Simulation summary

* tetradymite Bi2Te2S: vdW-DF-cx exfoliation energy 22.0 meV/Å^2, monolayer ionization potential 5.491 eV, areal magnetization of an isolated monolayer 0 μB per nm², calculated smallest direct bandgap minus fundamental bandgap of an isolated layer 0.26 eV, calculated band gap increase from bulk to freestanding monolayer 0.77 eV
* Sr4Ni (space group Cmce): r²SCAN+rVV10 exfoliation energy 49.3 meV/Å^2, exfoliation energy excluding the vdW contribution 42.28 meV/Å^2